Simulation summary

orthorhombic In$_{2}$GaP$_{2}$As (Immm, No. 71) by DFT (r2SCAN) → density of states within about 0.2 eV of the Fermi level 0.509 states/eV per atom